cerussite (PbCO3) (space group Pnma), -1% biaxial strain in the (001) plane; HSE06@PBE; calculated min. direct gap: 4.801 eV; vs experiment: unstrained PbCO3 (Pnma): band gap = 4.4 eV
CuFeF3 (space group P2_1/c, No. 14); PBE+U; cell volume per atom: 13.1 Å^3/atom
TaNbP2 (space group Pc, No. 7), -2% isotropic strain within the (001) plane; PET-OMat-S+D3(BJ) (machine-learned potential); lowest q = 0 optical phonon frequency ν_opt (minus sign if imaginary): 135.5 cm-1
GaAl3B2N6 (space group P3m1, No. 156); PET-MAD-S 1.6 (machine-learned potential); lowest q = 0 optical phonon frequency ν_opt (minus sign if imaginary): 104.8 cm-1
zinc-blende indium phosphide (space group F-43m, No. 216), +1.2% shear, axes [110] and [001]; DFT (PBEsol); strain energy per atom: 0.493 meV/atom; shear stress: 0.526 GPa
AuGaNI (space group R3m); DFT-LDA (remark: doubtful: it relaxed to a cell whose proportions differ from the given one's by over 8%); formation energy per atom: -0.02 eV atom⁻¹
tetragonal lanthanum oxyfluoride; BLYP; total energy with respect to the R-3m structure: -3.97 meV/atom
Ge3Si (space group P-4m2, No. 115); rVV10 (remark: without LO-TO splitting); highest optical phonon frequency at Γ: 376 cm-1
Al2SeS, 2D slab; MACE-MPA-0 (machine-learned potential); formation energy per atom: -0.73 eV atom⁻¹
Sr2CaTa3O9 (space group P4/mmm, No. 123); DFT (PBEsol) (remark: doubtful); density of states N(E) averaged over approximately E_F ± 0.4 eV: 0.220 states/eV per atom
InGa2Al3P6 (space group Pm, No. 6), +0.5% isotropic strain within the (010) plane; DFT (PBEsol) (remark: doubtful); effective mass of electrons: 0.40 m_0
GeTiO4 (space group P312, No. 149), +1% isotropic strain within the (0001) plane; DFT (r2SCAN); cell volume per atom: 21.5 Å^3/atom
KMgSb (space group P4/nmm); DFT (r2SCAN); bulk modulus K: 25 GPa
Pb2SnTiO6 (space group P4mm, No. 99); DFT (PBE); lowest q = 0 optical phonon frequency ν_opt (minus sign if imaginary): 22.32 cm-1; mean high-frequency relative permittivity: 6.209; mean long-wavelength refractive index: 2.492; optical anisotropy Δn (n_e − n_o): -0.101
Ga2AlP3 (space group Cm, No. 8); MS2 (remark: doubtful: it includes the strain energy of another functional's geometry); formation energy per atom: -0.53 eV atom⁻¹
MgI2, sheet; DFT (PBEsol); effective mass of electrons: 0.38 m_0